Relaxed structures from a DFT study of Pt on In's site in InP (F-43m)

They can include metastable forms and reference structures, such as a clean host or a free molecule. Learned potentials proposed many of the starting structures, and made any amorphous part.

A periodic cell (In107P108Pt, charge -1, net moment 2 μB), relaxed in HSE06:
216
Lattice="0 0 17.7201 0 17.7203 0 -17.7203 0 0" pbc="T T T"
In -0.002 0.006 0
In -14.743 2.974 0.002
In -8.858 2.975 0.002
In -2.974 2.97 -0.002
In 0.001 5.907 0.001
In -11.743 5.994 0.013
In -2.961 8.856 0.007
In -5.96 11.734 0.04
In 0 11.811 0
In -8.861 14.737 -0.001
In -2.971 14.751 0.006
In -11.805 17.718 -0.001
In -5.915 17.717 0.001
P -10.174 7.537 1.338
P -7.425 10.158 1.434
P -16.228 1.482 1.471
P -10.333 1.481 1.473
P -4.436 1.477 1.476
P -7.382 4.448 1.478
P -1.473 4.424 1.477
P -13.253 4.468 1.46
P -16.241 7.383 1.474
P -4.423 7.379 1.49
P -13.28 10.331 1.467
P -1.476 10.336 1.479
P -10.327 13.243 1.463
P -16.239 13.288 1.475
P -4.451 13.263 1.473
P -13.279 16.232 1.474
P -7.387 16.232 1.473
P -1.481 16.239 1.473
In -2.956 0 2.95
In -17.712 2.951 2.95
In -11.804 2.973 2.945
In -5.914 2.965 2.946
In -14.751 5.91 2.946
In -8.87 5.981 2.897
In -11.747 8.846 2.888
In -8.82 11.733 2.9
In -14.754 11.804 2.942
In -11.794 14.735 2.933
In -17.716 14.768 2.949
In -14.754 17.718 2.946
In -8.859 17.717 2.946
In -2.95 5.903 2.952
In -17.718 8.858 2.951
In -5.89 8.87 2.97
In -2.954 11.814 2.956
In -5.909 14.754 2.952
P -13.28 1.483 4.42
P -7.384 1.477 4.425
P -1.474 1.476 4.428
P -16.234 4.432 4.424
P -4.428 4.427 4.433
P -10.321 4.461 4.401
P -13.258 7.394 4.398
P -7.37 7.379 4.437
P -1.472 7.38 4.433
P -16.238 10.336 4.426
P -10.328 10.329 4.422
P -13.285 13.284 4.425
P -7.387 13.263 4.409
P -1.472 13.294 4.429
P -16.238 16.246 4.425
P -10.334 16.232 4.418
P -4.433 16.241 4.427
P -4.41 10.341 4.451
In -17.717 -0.001 5.904
In -5.91 0 5.904
In -14.76 2.953 5.901
In -8.862 2.97 5.886
In -2.953 2.952 5.907
In -17.713 5.905 5.905
In -11.806 5.91 5.892
In -5.908 5.903 5.91
In -14.747 8.857 5.887
In -8.853 8.856 5.899
In -2.945 8.856 5.915
In -17.717 11.811 5.903
In -11.803 11.804 5.894
In -5.904 11.814 5.906
In -14.76 14.765 5.898
In -8.855 14.751 5.89
In -2.954 14.767 5.906
In -11.806 17.718 5.894
P -16.241 1.479 7.381
P -10.332 1.481 7.37
P -4.433 1.476 7.386
P -13.284 4.432 7.376
P -7.384 4.424 7.387
P -1.475 4.431 7.385
P -16.234 7.386 7.376
P -10.335 7.382 7.382
P -4.428 7.38 7.388
P -13.286 10.336 7.379
P -7.382 10.336 7.384
P -1.472 10.339 7.388
P -16.242 13.293 7.379
P -10.335 13.288 7.379
P -4.431 13.294 7.388
P -13.287 16.247 7.376
P -7.388 16.239 7.379
P -1.477 16.245 7.384
In -14.764 0 8.857
In -8.861 0.006 8.859
In -2.956 -0.001 8.863
In -11.809 2.953 8.854
In -5.911 2.951 8.868
In 0 2.953 8.861
In -14.763 5.906 8.855
In -8.86 5.907 8.861
In -2.956 5.905 8.867
In -11.811 8.858 8.859
In -5.909 8.858 8.862
In -0.002 8.856 8.858
In -14.766 11.812 8.854
In -8.86 11.811 8.861
In -2.957 11.811 8.864
In -11.81 14.77 8.854
In -5.912 14.767 8.864
In -0.001 14.766 8.859
P -13.289 1.478 10.334
P -1.48 1.479 10.339
P -16.244 4.432 10.336
P -10.336 4.427 10.337
P -4.437 4.432 10.346
P -13.291 7.381 10.335
P -7.386 7.383 10.34
P -1.485 7.386 10.346
P -16.252 10.34 10.328
P -10.339 10.337 10.337
P -4.435 10.336 10.342
P -13.293 13.297 10.328
P -7.386 13.288 10.342
P -1.481 13.293 10.339
P -16.246 16.247 10.335
P -10.335 16.245 10.337
P -4.435 16.246 10.343
P -7.39 1.482 10.352
In -11.81 0.004 11.815
In -0.003 0 11.816
In -14.766 2.955 11.814
In -8.858 2.974 11.838
In -2.96 2.953 11.821
In -11.808 5.908 11.817
In -5.914 5.91 11.83
In -0.005 5.906 11.818
In -14.78 8.858 11.801
In -8.866 8.859 11.823
In -2.974 8.857 11.834
In -11.819 11.818 11.81
In -5.919 11.804 11.827
In -0.006 11.812 11.815
In -14.768 14.769 11.813
In -8.867 14.759 11.823
In -2.962 14.765 11.82
In -5.915 17.718 11.827
P -16.246 1.478 13.292
P -10.336 1.48 13.298
P -4.441 1.482 13.301
P -13.29 4.429 13.29
P -1.485 4.432 13.296
P -7.401 4.468 13.327
P -16.245 7.381 13.29
P -10.347 7.388 13.293
P -4.462 7.394 13.323
P -13.319 10.347 13.261
P -7.393 10.331 13.301
P -1.482 10.336 13.294
P -16.253 13.297 13.288
P -10.339 13.279 13.296
P -4.436 13.284 13.296
P -13.291 16.247 13.29
P -7.386 16.232 13.302
P -1.485 16.247 13.294
In -11.836 8.887 14.745
In -14.765 0.004 14.77
In -11.804 2.969 14.777
In -5.915 2.973 14.776
In -0.006 2.953 14.772
In -14.763 5.908 14.772
In -2.968 5.91 14.774
In -8.847 5.994 14.838
In -5.972 8.846 14.833
In -0.001 8.858 14.769
In -14.771 11.819 14.761
In -8.91 11.753 14.802
In -2.966 11.804 14.778
In -5.927 14.735 14.787
In -11.816 14.759 14.765
In -0.006 14.77 14.771
In -8.861 17.718 14.775
In -2.967 17.718 14.775
P -13.283 1.48 16.245
P -7.387 1.481 16.248
P -1.49 1.481 16.248
P -16.244 4.427 16.244
P -10.333 4.452 16.248
P -13.288 7.388 16.233
P -1.478 7.382 16.246
P -16.244 10.338 16.241
P -13.285 13.279 16.241
P -1.481 13.288 16.246
P -16.244 16.245 16.245
P -10.334 16.232 16.246
P -4.442 16.232 16.246
P -4.459 4.461 16.26
P -10.318 10.21 16.263
P -4.438 10.329 16.252
P -7.398 13.243 16.254
P -7.522 7.536 16.407
In -5.963 5.981 17.71
In -14.758 8.859 17.714
Pt -8.878 9.003 17.702
In -11.779 11.754 17.671
In -14.758 14.759 17.714

A periodic cell (In107P108Pt, net moment 3 μB), relaxed in HSE06:
216
Lattice="0 0 17.7201 0 17.7203 0 -17.7203 0 0" pbc="T T T"
In -11.811 0 0
In -5.909 0 0
In 0 0 -0.001
In -14.754 2.966 0
In -8.86 2.956 0
In -2.967 2.967 -0.001
In -11.778 5.943 0
In -0.001 5.909 0
In -14.764 8.86 0
Pt -8.856 8.855 0.005
In -2.956 8.86 0
In -11.774 11.774 -0.001
In -5.943 11.778 0.001
In 0.001 11.811 0
In -14.753 14.753 -0.001
In -8.86 14.764 0
In -2.966 14.754 0
P -10.233 7.491 1.37
P -7.491 10.233 1.37
P -16.238 1.483 1.473
P -10.336 1.478 1.476
P -4.433 1.48 1.476
P -7.387 4.437 1.473
P -1.48 4.433 1.476
P -13.269 4.452 1.472
P -16.243 7.384 1.476
P -4.437 7.388 1.473
P -13.285 10.334 1.474
P -1.477 10.336 1.476
P -16.241 13.288 1.476
P -10.334 13.285 1.474
P -4.452 13.269 1.472
P -13.288 16.241 1.476
P -7.384 16.243 1.476
P -1.483 16.238 1.473
In -5.91 2.96 2.95
In -8.863 5.945 2.916
In -2.959 5.91 2.95
In -11.778 8.859 2.917
In -5.945 8.864 2.916
In -8.86 11.778 2.918
In -14.765 0.001 2.95
In -8.86 0.001 2.951
In -2.956 0 2.95
In -11.811 2.96 2.95
In 0 2.956 2.95
In -14.761 5.91 2.95
In 0 8.86 2.952
In -14.762 11.811 2.951
In -2.959 11.811 2.951
In -11.811 14.763 2.951
In -5.91 14.761 2.95
In 0 14.765 2.95
P -13.287 1.48 4.427
P -7.385 1.48 4.427
P -1.477 1.477 4.428
P -16.241 4.433 4.427
P -4.432 4.432 4.428
P -10.332 4.453 4.408
P -13.269 7.388 4.409
P -7.387 7.387 4.424
P -1.48 7.385 4.427
P -16.241 10.336 4.427
P -10.334 10.334 4.425
P -4.453 10.332 4.408
P -13.289 13.289 4.429
P -7.388 13.269 4.408
P -1.479 13.288 4.427
P -16.243 16.244 4.428
P -10.336 16.242 4.427
P -4.433 16.241 4.427
In -11.811 0.001 5.905
In -5.91 0 5.904
In 0 0 5.905
In -14.766 2.955 5.905
In -8.861 2.966 5.894
In -2.955 2.955 5.905
In -11.811 5.909 5.901
In -5.91 5.91 5.901
In 0 5.91 5.904
In -14.754 8.86 5.894
In -8.86 8.86 5.904
In -2.966 8.862 5.894
In -11.812 11.811 5.903
In -5.91 11.811 5.901
In 0 11.811 5.905
In -14.766 14.767 5.906
In -8.86 14.754 5.894
In -2.955 14.766 5.905
P -16.243 1.477 7.382
P -10.333 1.483 7.378
P -4.432 1.477 7.383
P -13.288 4.433 7.381
P -7.384 4.433 7.38
P -1.477 4.432 7.383
P -16.238 7.387 7.378
P -10.336 7.384 7.383
P -4.433 7.385 7.38
P -13.288 10.336 7.382
P -7.384 10.336 7.383
P -1.482 10.334 7.378
P -16.243 13.288 7.383
P -10.336 13.288 7.382
P -4.433 13.288 7.38
P -13.288 16.243 7.383
P -7.387 16.238 7.378
P -1.477 16.243 7.382
In -14.766 0 8.86
In -8.861 0 8.86
In -2.955 0 8.86
In -11.811 2.955 8.859
In -5.909 2.955 8.86
In -0.001 2.954 8.86
In -14.766 5.909 8.86
In -8.86 5.909 8.86
In -2.955 5.91 8.86
In -11.811 8.86 8.86
In -5.909 8.86 8.86
In 0 8.861 8.86
In -14.765 11.811 8.861
In -8.86 11.811 8.86
In -2.955 11.811 8.859
In -11.811 14.765 8.861
In -5.909 14.765 8.86
In 0 14.766 8.86
P -13.288 1.476 10.337
P -7.386 1.483 10.342
P -1.477 1.477 10.337
P -16.244 4.432 10.337
P -10.336 4.433 10.339
P -4.433 4.433 10.339
P -13.288 7.384 10.339
P -7.384 7.384 10.337
P -1.483 7.387 10.342
P -16.237 10.333 10.343
P -10.336 10.336 10.338
P -4.433 10.336 10.339
P -13.287 13.287 10.34
P -7.385 13.288 10.339
P -1.476 13.288 10.337
P -16.243 16.243 10.338
P -10.333 16.237 10.343
P -4.432 16.243 10.337
In -11.811 -0.001 11.815
In -5.909 0 11.815
In 0 0 11.815
In -14.767 2.954 11.814
In -8.86 2.966 11.826
In -2.955 2.955 11.815
In -11.812 5.909 11.818
In -5.909 5.91 11.819
In -0.001 5.909 11.815
In -14.753 8.861 11.827
In -8.86 8.86 11.815
In -2.965 8.86 11.826
In -11.81 11.81 11.821
In -5.909 11.812 11.818
In 0.001 11.811 11.815
In -14.765 14.765 11.815
In -8.861 14.753 11.828
In -2.954 14.767 11.814
P -16.243 1.476 13.293
P -10.336 1.479 13.293
P -4.433 1.479 13.293
P -13.289 4.431 13.291
P -1.48 4.433 13.293
P -7.388 4.452 13.311
P -16.241 7.384 13.292
P -10.334 7.386 13.294
P -4.451 7.388 13.311
P -13.266 10.331 13.314
P -7.386 10.334 13.295
P -1.478 10.336 13.292
P -16.24 13.287 13.294
P -10.331 13.266 13.314
P -4.431 13.289 13.291
P -13.286 16.24 13.294
P -7.384 16.241 13.293
P -1.476 16.243 13.293
In -14.765 -0.001 14.77
In -8.86 0 14.769
In -2.955 0 14.77
In -11.811 2.958 14.769
In -5.909 2.96 14.77
In -0.001 2.955 14.77
In -14.763 5.909 14.769
In -8.859 5.943 14.802
In -2.959 5.91 14.77
In -11.774 8.86 14.806
In -5.942 8.86 14.802
In 0 8.86 14.769
In -14.759 11.81 14.77
In -8.86 11.774 14.806
In -2.958 11.811 14.769
In -11.81 14.759 14.77
In -5.909 14.763 14.769
In 0.001 14.765 14.77
P -13.288 1.479 16.245
P -7.384 1.478 16.244
P -1.483 1.483 16.248
P -16.242 4.433 16.245
P -10.334 4.435 16.246
P -4.453 4.453 16.248
P -13.285 7.386 16.246
P -1.478 7.384 16.244
P -16.242 10.336 16.244
P -4.435 10.334 16.246
P -13.266 13.266 16.25
P -7.386 13.285 16.247
P -1.479 13.288 16.245
P -16.237 16.237 16.248
P -10.336 16.242 16.244
P -4.433 16.241 16.245
P -7.491 7.491 16.346
P -10.223 10.223 16.356
In -5.945 5.946 17.717

A periodic cell (In107P108Pt, charge +1, net moment 2 μB), relaxed in HSE06:
216
Lattice="0 0 17.7201 0 17.7203 0 -17.7203 0 0" pbc="T T T"
In -8.861 2.947 0
In -2.907 2.936 0.001
In -11.834 5.884 0
In -5.895 5.893 -0.001
In -0.004 5.922 0.003
In -14.765 8.86 0.001
In -8.859 8.862 -0.001
In -2.955 8.86 -0.001
In -17.717 11.799 0
In -11.826 11.828 0.001
In -14.81 14.785 0.011
In -8.86 14.772 0
In -11.82 17.715 0.006
P -16.415 1.364 1.416
P -1.276 16.362 1.357
P -10.342 1.473 1.474
P -4.409 1.476 1.462
P -13.334 4.391 1.474
P -7.379 4.422 1.473
P -1.476 4.442 1.478
P -16.242 7.387 1.478
P -10.344 7.37 1.471
P -4.433 7.385 1.474
P -13.285 10.334 1.475
P -1.477 10.333 1.476
P -7.372 10.354 1.469
P -16.239 13.271 1.479
P -10.341 13.299 1.474
P -4.378 13.337 1.463
P -13.313 16.247 1.473
P -7.378 16.248 1.472
In -8.86 0 2.948
In -2.885 0.035 2.909
In -11.822 2.946 2.949
In -5.897 2.953 2.949
In -8.858 5.902 2.949
In -5.908 8.866 2.949
In -8.857 11.822 2.948
In -2.945 11.82 2.946
In -17.676 14.776 2.944
In -5.89 14.779 2.941
In -14.81 17.71 2.936
In -0.024 2.966 2.959
In -14.769 5.908 2.953
In -2.962 5.916 2.957
In -11.807 8.858 2.951
In 0.001 8.861 2.955
In -14.755 11.802 2.961
In -11.822 14.769 2.951
P -13.318 1.472 4.407
P -7.377 1.475 4.42
P -1.467 1.484 4.445
P -16.24 4.424 4.424
P -10.341 4.424 4.423
P -4.43 4.431 4.429
P -13.288 7.381 4.427
P -7.384 7.385 4.424
P -1.477 7.385 4.429
P -16.242 10.335 4.431
P -10.331 10.34 4.425
P -4.427 10.346 4.421
P -13.287 13.289 4.431
P -7.371 13.302 4.418
P -1.47 13.314 4.406
P -16.239 16.242 4.449
P -10.341 16.246 4.421
P -4.378 16.257 4.383
In -17.717 -0.001 5.921
In -11.825 -0.001 5.892
In -5.883 0.004 5.88
In -8.859 2.95 5.901
In -14.767 2.951 5.908
In -2.962 2.962 5.915
In -11.811 5.904 5.906
In -5.911 5.91 5.906
In -0.005 5.905 5.904
In -14.764 8.858 5.908
In -8.859 8.861 5.905
In -2.954 8.866 5.904
In -17.714 11.825 5.896
In -11.807 11.813 5.907
In -5.906 11.819 5.901
In -14.755 14.759 5.918
In -8.857 14.772 5.898
In -2.945 14.775 5.899
P -16.241 1.478 7.388
P -10.342 1.472 7.374
P -4.432 1.476 7.383
P -13.289 4.427 7.383
P -7.387 4.428 7.381
P -1.477 4.431 7.385
P -16.244 7.38 7.382
P -10.336 7.383 7.382
P -4.43 7.386 7.38
P -13.288 10.337 7.383
P -7.381 10.341 7.379
P -1.473 10.346 7.374
P -16.242 13.29 7.385
P -10.331 13.295 7.38
P -4.427 13.299 7.374
P -13.286 16.245 7.386
P -1.477 16.244 7.387
P -7.372 16.251 7.366
In -14.765 -0.001 8.86
In -8.859 0.001 8.858
In -2.955 0 8.86
In -11.811 2.95 8.86
In -5.913 2.952 8.861
In -0.001 2.954 8.86
In -14.767 5.905 8.861
In -8.862 5.906 8.86
In -2.956 5.909 8.861
In -11.812 8.859 8.861
In -5.908 8.862 8.858
In -0.002 8.862 8.858
In -14.764 11.812 8.862
In -8.859 11.815 8.859
In -2.954 11.816 8.854
In -11.807 14.769 8.862
In -5.908 14.771 8.854
In 0.001 14.765 8.859
P -13.292 1.473 10.341
P -7.381 1.472 10.347
P -1.48 1.479 10.333
P -16.245 4.428 10.34
P -10.337 4.426 10.339
P -4.433 4.429 10.337
P -13.29 7.382 10.338
P -7.384 7.384 10.336
P -1.476 7.38 10.34
P -16.244 10.339 10.34
P -10.336 10.339 10.337
P -4.43 10.34 10.333
P -13.288 13.293 10.339
P -7.384 13.296 10.335
P -1.477 13.291 10.335
P -16.242 16.242 10.333
P -4.433 16.246 10.335
P -10.344 16.25 10.35
In -11.835 0 11.836
In -5.895 0.001 11.827
In -8.865 2.949 11.82
In -14.765 2.954 11.812
In -2.956 2.953 11.811
In -11.813 5.905 11.815
In -5.911 5.905 11.815
In 0 5.9 11.82
In -14.767 8.859 11.815
In -8.862 8.86 11.814
In -2.956 8.859 11.811
In -11.812 11.815 11.816
In -5.911 11.814 11.81
In -0.005 11.816 11.815
In -14.769 14.768 11.812
In -8.859 14.771 11.818
In -2.962 14.763 11.804
In -0.004 17.717 11.798
P -16.258 1.474 13.287
P -10.347 1.472 13.302
P -4.404 1.475 13.312
P -13.295 4.426 13.294
P -7.383 4.424 13.296
P -1.482 4.417 13.303
P -16.245 7.38 13.292
P -10.337 7.381 13.294
P -4.433 7.383 13.291
P -13.29 10.337 13.293
P -7.387 10.339 13.292
P -1.477 10.335 13.288
P -16.24 13.296 13.296
P -10.342 13.298 13.296
P -4.431 13.291 13.289
P -13.334 16.247 13.329
P -7.379 16.247 13.298
P -1.476 16.242 13.278
In -14.834 0.01 14.805
In -8.861 -0.001 14.773
In -2.908 -0.001 14.784
In -17.712 2.947 14.773
In -11.831 2.946 14.774
In -5.9 2.95 14.77
In -14.765 5.908 14.765
In -8.865 5.9 14.771
In -2.956 5.909 14.767
In -11.811 8.86 14.77
In -5.913 8.858 14.768
In -0.001 8.86 14.766
In -14.767 11.812 14.769
In -8.86 11.819 14.77
In -2.963 11.804 14.758
In -11.822 14.771 14.774
In -5.897 14.771 14.767
In -0.024 14.761 14.754
P -7.38 1.475 16.244
P -16.258 4.433 16.246
P -10.347 4.418 16.248
P -4.404 4.408 16.245
P -13.292 7.379 16.247
P -7.381 7.373 16.247
P -1.48 7.387 16.241
P -16.241 10.332 16.241
P -10.342 10.346 16.248
P -4.432 10.337 16.244
P -13.318 13.313 16.248
P -7.377 13.301 16.245
P -1.468 13.274 16.236
P -10.342 16.246 16.246
P -4.409 16.257 16.243
P -1.344 1.374 16.345
P -13.321 1.461 16.259
P -16.416 16.304 16.357
Pt -17.696 0.009 17.712
In -5.901 0.002 17.718
In -14.833 2.916 17.711
In -5.883 11.839 17.716
In -2.885 14.811 17.685

A periodic cell (In107P108Pt, charge +1, net moment 2 μB), relaxed in HSE06:
216
Lattice="0 0 17.7201 0 17.7203 0 -17.7203 0 0" pbc="T T T"
In -11.816 0 0
In -5.905 -0.001 0.002
In 0.001 0.001 -0.001
In -8.857 2.939 0.001
In -2.965 2.967 0.002
In -5.95 5.924 0.01
In 0 5.912 0.001
In -14.761 8.862 -0.001
In -2.96 8.854 0.006
In -11.768 11.796 0.002
In -0.001 11.807 0.001
In -2.975 14.743 0
In -14.755 14.753 0
In -8.864 14.781 0.003
P -10.136 7.504 1.359
P -7.557 10.222 1.417
P -16.232 1.493 1.469
P -10.337 1.473 1.477
P -4.426 1.474 1.475
P -7.379 4.411 1.479
P -1.481 4.438 1.475
P -13.238 4.477 1.463
P -16.239 7.388 1.472
P -4.453 7.386 1.473
P -13.269 10.336 1.463
P -1.482 10.333 1.475
P -4.475 13.25 1.474
P -16.239 13.282 1.473
P -10.337 13.302 1.478
P -13.293 16.244 1.474
P -7.382 16.247 1.478
P -1.484 16.229 1.471
In -14.769 0.006 2.949
In -17.717 2.962 2.948
In -11.805 2.96 2.946
In -14.751 5.919 2.941
In -8.816 5.916 2.945
In -5.95 8.848 2.936
In -11.746 8.895 2.91
In 0 8.859 2.948
In -14.758 11.813 2.95
In -2.962 11.805 2.95
In 0.001 14.761 2.949
In -8.859 0 2.955
In -5.895 2.942 2.961
In -2.962 5.909 2.951
In -8.885 11.825 2.96
In -11.823 14.776 2.958
In -5.909 14.768 2.953
In -2.947 17.717 2.952
P -13.287 1.486 4.422
P -7.382 1.475 4.431
P -1.471 1.479 4.425
P -16.231 4.442 4.418
P -4.427 4.428 4.432
P -10.33 4.453 4.407
P -13.239 7.396 4.384
P -7.379 7.381 4.45
P -1.481 7.385 4.422
P -16.237 10.334 4.42
P -10.328 10.344 4.447
P -4.459 10.332 4.407
P -13.291 13.291 4.43
P -7.381 13.283 4.424
P -1.482 13.283 4.423
P -16.245 16.245 4.425
P -10.337 16.245 4.43
P -4.428 16.241 4.427
In -11.814 0.005 5.904
In 0.001 0.001 5.905
In -14.766 2.958 5.902
In -8.854 2.964 5.896
In -2.947 2.952 5.908
In -17.717 5.912 5.898
In -11.806 5.914 5.9
In -5.894 5.898 5.919
In -14.744 8.864 5.881
In -8.857 8.859 5.922
In -2.966 8.858 5.892
In -11.823 11.822 5.916
In -5.907 11.811 5.909
In 0 11.809 5.901
In -14.771 14.77 5.907
In -8.865 14.765 5.905
In -2.952 14.764 5.906
In -5.904 17.717 5.908
P -16.242 1.48 7.38
P -10.334 1.485 7.375
P -4.427 1.476 7.383
P -13.287 4.438 7.374
P -7.382 4.429 7.386
P -1.47 4.434 7.38
P -16.233 7.39 7.367
P -10.337 7.383 7.388
P -4.425 7.384 7.386
P -13.292 10.335 7.383
P -7.381 10.338 7.389
P -1.482 10.331 7.374
P -16.247 13.288 7.381
P -10.337 13.291 7.386
P -4.43 13.286 7.383
P -13.29 16.246 7.381
P -7.384 16.239 7.382
P -1.476 16.243 7.382
In -14.769 0.001 8.859
In -8.862 0.001 8.858
In -2.952 -0.001 8.861
In -11.814 2.956 8.854
In -5.904 2.951 8.863
In 0.001 2.955 8.859
In -14.769 5.911 8.854
In -8.859 5.905 8.86
In -2.947 5.908 8.863
In -11.816 8.86 8.86
In -5.905 8.858 8.861
In 0.001 8.861 8.859
In -14.774 11.812 8.862
In -8.861 11.814 8.861
In -2.951 11.809 8.86
In -11.817 14.769 8.861
In -5.907 14.764 8.862
In -0.002 14.766 8.861
P -13.29 1.479 10.334
P -7.383 1.478 10.341
P -1.476 1.478 10.337
P -16.245 4.435 10.336
P -10.337 4.43 10.336
P -4.428 4.432 10.339
P -13.293 7.386 10.336
P -7.382 7.381 10.333
P -16.242 10.332 10.347
P -10.34 10.338 10.333
P -4.432 10.333 10.341
P -13.293 13.289 10.337
P -7.385 13.287 10.34
P -1.477 13.286 10.34
P -16.245 16.243 10.337
P -10.336 16.24 10.34
P -4.43 16.241 10.339
P -1.484 7.389 10.35
In -11.817 -0.001 11.811
In -0.002 -0.001 11.814
In -14.771 2.953 11.811
In -8.865 2.955 11.815
In -2.951 2.954 11.816
In -11.822 5.902 11.804
In -5.909 5.907 11.812
In 0.002 5.91 11.819
In -14.755 8.86 11.828
In -8.864 8.857 11.798
In -2.974 8.86 11.836
In -11.816 11.813 11.812
In -5.905 11.814 11.812
In -0.005 11.808 11.82
In -14.772 14.765 11.815
In -8.86 14.76 11.82
In -2.953 14.765 11.815
In -5.907 17.718 11.816
P -16.247 1.479 13.292
P -10.337 1.475 13.289
P -4.429 1.476 13.294
P -13.291 4.43 13.289
P -7.38 4.435 13.296
P -1.481 4.437 13.297
P -16.239 7.387 13.298
P -10.336 7.382 13.278
P -4.473 7.386 13.329
P -13.264 10.335 13.312
P -7.398 10.333 13.287
P -1.487 10.332 13.303
P -16.244 13.284 13.296
P -10.343 13.277 13.303
P -4.435 13.285 13.295
P -13.293 16.243 13.291
P -7.385 16.24 13.293
P -1.477 16.24 13.294
In -8.861 -0.001 14.766
In -2.951 -0.001 14.771
In -11.822 2.944 14.759
In -5.907 2.951 14.769
In 0.001 2.958 14.771
In -14.757 5.911 14.768
In -8.884 5.9 14.754
In -2.962 5.91 14.774
In -11.768 8.858 14.784
In -5.973 8.869 14.804
In -0.001 8.859 14.773
In -14.761 11.81 14.77
In -8.852 11.807 14.773
In -2.971 11.805 14.775
In -11.816 14.768 14.768
In -5.905 14.768 14.766
In -0.005 14.76 14.772
In -14.774 17.718 14.769
P -13.292 1.477 16.245
P -7.381 1.471 16.242
P -1.482 1.485 16.249
P -16.237 4.44 16.246
P -10.327 4.415 16.236
P -4.458 4.452 16.248
P -13.269 7.397 16.244
P -1.482 7.385 16.247
P -16.24 10.335 16.245
P -13.264 13.268 16.246
P -7.398 13.293 16.247
P -1.487 13.277 16.248
P -16.241 16.233 16.248
P -10.34 16.247 16.242
P -4.432 16.239 16.247
P -10.205 10.235 16.346
P -4.461 10.32 16.259
P -7.554 7.444 16.356
In -14.743 2.979 17.716
In -11.744 5.952 17.686
Pt -8.836 8.868 17.711
In -5.974 11.774 17.71
